formula  symmetry  case  theory  remark  result
gas-phase dissociative ionization e⁻ + Ir(allyl)2 → Ir(allyl)⁺ + allyl + 2 e⁻  -  -  B2GP-PLYP-D3(BJ)//ωB97X-D3(BJ)  not checked against measurements  thermodynamic threshold energy at 0 K 10.69 eV
gas-phase DEA reaction RuOF + e⁻ → RuF⁻ + O  -  -  CCSD(T)//ωB97X-D3(BJ)  not checked against measurements; some of this molecule's thresholds have a large triples correction; a ground state's spin is unsure  thermodynamic threshold energy at 0 K 3.85 eV
N on O's site in amorphous In-Ga oxide (In:Ga = 3:1)  -  at an O site originally bonded to Ga at 1.84 Å, Ga at 1.98 Å, In at 2.24 Å, In at 2.43 Å, Fermi level at the conduction band minimum, against ½N2 and ½O2  r²SCAN  a learned potential made the glass; not checked against measurements, and a related check on crystals missed; a single hole may be bound too weakly; one site in one model  E_form, charge state 0 4.59 eV
clean C54 TiSi2(001) surface  -  surface Ti atom (bonded to 8 Si, and to F of the adsorbate; 0.1 Å above the adsorbate-free surface's top heavy atom) beside intact adsorbed WF6, coverage 0.64 per nm²  PBEsol ΔSCF on r²SCAN+rVV10 geometries  its lab check passed, but had no case like this; the thin slab distorts; the surface is metastable, as it has a lower form; at best metastable, as a reacted form is lower  Ti 2p3/2 binding energy shift relative to the substrate peak 0.86 eV
the 180° domain wall on (11-20) in wurtzite InN  -  the armchair inversion boundary  r²SCAN+rVV10  one structure has almost no gap  l_av(In), domain interior 2.158 angstrom; mean bond distance around In atoms at the domain wall 2.154 angstrom; mean indium bond length at the transition state of the moving domain wall 2.148 angstrom
amorphous Si3N4 surface with 4.3 NH2 nm⁻² and 4.3 NH nm⁻²  -  MoCl5 adsorbed, 1.16 nm² cell  transition-state theory on r²SCAN+rVV10  not checked against measurements; includes a surface proton's move; one patch of a glass that a learned potential made; the slab has a lower form  Arrhenius desorption activation energy of the intact molecule at 250 °C 2.36 eV; lg(A/s⁻¹) for desorption of the undissociated molecule, T = 250 °C 18.5; log10 of the rate coefficient for molecular desorption in s⁻¹ at 150 °C -9.7; log10 of the rate coefficient for molecular desorption in s⁻¹ at 250 °C -4.3; log10 of the rate coefficient for molecular desorption in s⁻¹ at 350 °C -0.6; log10 of the rate coefficient for molecular desorption in s⁻¹ at 450 °C 2.0
MoP2  Cmc21  -  r²SCAN+rVV10//rev-vdW-DF2  not checked against measurements  harmonic Gibbs free energy of formation at 200 °C from solid Mo and black phosphorus -0.552 eV per atom; harmonic Gibbs free energy of formation at 300 °C from solid Mo and black phosphorus -0.546 eV per atom; harmonic Gibbs free energy of formation at 400 °C from solid Mo and black phosphorus -0.540 eV per atom
gaseous AlCl(OMe)  -  name: chloro(methoxo)aluminium  CCSD(T)//ωB97X-D3(BJ)  not checked against measurements  vertical ionization energy 8.58 eV; adiabatic ionization energy 7.31 eV; vertical first electron affinity 1.50 eV; adiabatic electron affinity EA_ad 1.97 eV; VDE of the anion 2.47 eV
gas-phase reaction HfCp2Cl2 + cyclo[OSiH2OSiH2] → Hf(OSiH2OSiH2Cl)Cp2Cl  -  second reactant: a molecular model of a siloxane ring of two Si; surface modeled: silica  ωB97M-V//ωB97X-D3(BJ)  not checked against measurements  enthalpy of reaction at 298 K -121.2 kJ mol⁻¹; Gibbs free energy of reaction at 100 °C and 1 bar -62.7 kJ mol⁻¹; Gibbs free energy of reaction at 200 °C and 1 bar -45.4 kJ mol⁻¹; Gibbs free energy of reaction at 300 °C and 1 bar -28.0 kJ mol⁻¹; Gibbs free energy of reaction at 400 °C and 1 bar -10.6 kJ mol⁻¹
rutile cell of 8 TiO2 formula units in which hafnium replaces 1 of the titanium atoms  -  (110) film clamped to the lattice of MoO2, space group Cm  DD-PBE0 on r²SCAN+rVV10 geometries  not checked against measurements; for one orientation of the dopants  calculated band gap 3.52 eV
Ir(111) surface with a 1/4 ML (2×2) oxygen overlayer in fcc hollow sites  -  O atom (bonded to H and C, and to Ir of the surface; donating an H bond to O) of intact adsorbed acetylacetone (enol), coverage 0.98 per nm²  r²SCAN ΔSCF on r²SCAN+rVV10 geometries  its lab check passed, but had no case like this; a bond of the surface opens  oxygen 1s electron binding energy below the Fermi level after calibration against a single experimental peak 531.45 eV
CH2C* dissociation into CH2* and C* on Ru(10-11)  -  -  r²SCAN+rVV10//rev-vdW-DF2  not checked against measurements  energy change of the surface reaction, each species adsorbed on its own -0.59 eV
single aluminum adatom on aluminum (111) with germanium on a quarter of the top-layer lattice sites  -  -  transition-state theory on PBEsol with r²SCAN+rVV10's prefactor  not checked against measurements; the added element's arrangement is assumed; only a scale, as the barrier is under 3 kT  Γ_hop per path in the easiest direction at 100 °C 2.4e+11 s⁻¹; Γ_hop per path in the easiest direction at 250 °C 5.3e+11 s⁻¹; Γ_hop per path in the easiest direction at 400 °C 8.2e+11 s⁻¹
MoCl4⁺ + S dissociation channel of the isolated, rearranged MoSCl4⁺ ion  -  -  ωB97M-V//ωB97X-D3(BJ)  not checked against measurements; unsure, as CCSD(T) disagrees  E_diss at 0 K 2.51 eV
transition state of the gas-phase abstraction reaction between AlH(CH3)2 and OH to give AlH(CH2)(CH3) and H2O  -  doublet path  ωB97X-D3(BJ)  -  length of the C-H bond being cleaved 1.43 angstrom; Mayer bond order of the breaking C–H bond 0.45; incipient O–H bond distance 1.23 angstrom; forming-bond O-H Mayer BO 0.45
gas-phase ion-pair formation e⁻ + AlMe3(PH3) → AlMe2(PH3)⁺ + CH3⁻ + e⁻  -  -  PBE0-D3(BJ)//ωB97X-D3(BJ)  not checked against measurements  thermodynamic threshold energy at 0 K 8.74 eV
gas-phase DEA reaction GeClI + e⁻ → GeCl⁻ + I  -  -  ωB97M-V//ωB97X-D3(BJ)  not checked against measurements  thermodynamic threshold energy at 0 K 1.42 eV
polar Pca2₁ orthorhombic ZrO2  -  clamped to the polar phase's (001) plane at +2% biaxial strain, in its own lowest orientation  HSE06 on r²SCAN+rVV10 geometries  not checked against measurements  shift of the highest occupied level from its position in the polar Pca2_1 film, using anion alignment -0.02 eV; ΔE_C relative to the polar Pca21 film (aligned at the anions) -0.13 eV
(La, P) co-doped anatase TiO2 (1 La_Ti + 1 P_Ti in 8 f.u.)  -  lowest arrangement found, stress-free, space group P1, the ideal anatase cell's axes a ≤ b, single domain at 0 K and fixed strain  LDA  the same calculation in r2SCAN+rVV10 missed its lab check; the anatase cell is probably only metastable; the anatase cell is partly reconstructed  differential permittivity along b averaged over fields from −1 to +1 MV/cm 25.9; polarization change ΔP along b under a field of 1 MV/cm applied in the stiffer sense 2.16 μC/cm2; b-axis energy storage density (ESD) at 1 MV/cm in the stiffer sense 1.06 J/cm³; induced dipole moment per unit volume at 1 MV/cm along the dielectrically softer sense of b 2.26 μC/cm2; energy-storage density W at E = 1 MV/cm (E ∥ b, softer polarity) 1.14 J/cm³
gas-phase abstraction from SiCl(CH3)3 by atomic hydrogen to form Si(CH3)3 and HCl  -  -  transition-state theory with Eckart tunneling on PW6B95-D3(BJ)//ωB97X-D3(BJ)  -  base-10 logarithm of the limiting high-pressure rate constant k_∞ in cm³ molecule⁻¹ s⁻¹ at 100 °C -20.7; base-10 logarithm of the limiting high-pressure rate constant k_∞ in cm³ molecule⁻¹ s⁻¹ at 200 °C -18.6; base-10 logarithm of the limiting high-pressure rate constant k_∞ in cm³ molecule⁻¹ s⁻¹ at 300 °C -17.2; base-10 logarithm of the limiting high-pressure rate constant k_∞ in cm³ molecule⁻¹ s⁻¹ at 400 °C -16.2
wurtzite GaN with Sc on 58.3% of the cation sites  -  stress-free, one quasi-random Sc28Ga20N48 cell  HSE06  not checked against measurements  open-circuit longitudinal sound velocity along the c axis 6.50 km s⁻¹
second transition state in the aqueous cleavage of the Si-O bond of SiF3-OAs(OH)2 (a cluster model of arsenic-doped oxide) by OH⁻  -  3 further explicit waters, etchant at 1 mol/L, associative path; at this point: Si-O forms  ωB97M-V/SMD//B3LYP-D4  -  Si-O WBO (bond to leaving group) 0.62; IAO partial charge of the central Si 1.97 e; q_IAO(leaving O) -0.95 e; WBI of the forming Si–O bond 0.06
the gas-phase oxidative addition Ir(EtCp) + H2O → IrH(EtCp)(OH)  -  -  ωB97M-V//ωB97X-D3(BJ)  -  singlet-path transmission coefficient κ (Eckart tunneling, highest TS, 100 °C) 1; singlet-path transmission coefficient κ (Eckart tunneling, highest TS, 200 °C) 1; singlet-path transmission coefficient κ (Eckart tunneling, highest TS, 300 °C) 1; singlet-path transmission coefficient κ (Eckart tunneling, highest TS, 400 °C) 1
monoclinic HfO2  P21/c, no. 14  Au_Hf, charge +2, spin 1/2, about C1 symmetry, nucleus: Au with 6 O at 1.96 to 2.07 Å, part of the defect, 2.86 Å from the atom with the most spin  PBEsol on HSE06 geometries  transition-metal guests' couplings missed their lab check  isotropic hyperfine parameter a for ¹⁹⁷Au -2.34 MHz; ¹⁹⁷Au anisotropic hyperfine coupling b (A_∥ = a + 2b) 0.07 MHz